- SiH3Cl on the (111) surface of molybdenum: detailed balance with unit sticking on rev-vdW-DF2 (remark: this method missed its lab check on binding energies; some starts fell apart, so it may be short-lived) log10 k_des (s⁻¹) at 200 °C -4.4, log10 k_des (s⁻¹) at 300 °C -0.9, log10 k_des (s⁻¹) at 400 °C 1.6
- SiH3N(CH3)2* on Si-terminated t-MoSi2(112): detailed balance with unit sticking on rev-vdW-DF2 (remark: this method missed its lab check on binding energies) log10 k_des (s⁻¹) at 200 °C 5.3, log10 k_des (s⁻¹) at 300 °C 7.4, log10 k_des (s⁻¹) at 400 °C 8.9
- CHCOH on the (211) surface of rhodium: detailed balance with unit sticking on r2SCAN+rVV10//rev-vdW-DF2 (remark: the same calculation in rev-vdW-DF2 missed its lab check on binding energies; the slab's lower magnetic state isn't used) log10 k_des (s⁻¹) at 200 °C -26.0, log10 k_des (s⁻¹) at 300 °C -18.3, log10 k_des (s⁻¹) at 400 °C -12.9
- c-C(CHCH2)CHCHCHCHCH/Ru(0001): detailed balance with unit sticking on optB88-vdW//rev-vdW-DF2 (remark: the same calculation in rev-vdW-DF2 missed its lab check on binding energies) log10 k_des (s⁻¹) at 200 °C -16.8, log10 k_des (s⁻¹) at 300 °C -10.5, log10 k_des (s⁻¹) at 400 °C -6.0